Simulation summary

Si(100)-(2×1), with one Br on each dimer atom, etch step (*Si)2(*SiBr)SiBr + HCl(g) → (*Si)2SiBrCl + *SiHBr (HCl breaking the Si-Si dimer bond), 1.18 nm² cell / r2SCAN+rVV10 (remark: not checked against measurements) / adsorption energy before reaction (negative if bound): -0.20 eV / reaction energy (from the separated reactants to the product): 0.43 eV
α-cristobalite SiO2(101) with 4.9 single silanols per nm², etch step (*O)3Si(SH) + H2O(g) → (*O)2Si(OH)(SH) + *OH (H2O breaking the Si-O back bond), 1.63 nm² cell / r2SCAN+rVV10 (remark: not checked against measurements) / adsorption energy before reaction (negative if bound): -0.60 eV / reaction energy (from the separated reactants to the product): 0.82 eV / reaction energy (from the separated reactants to the product, at the best site found): -0.17 eV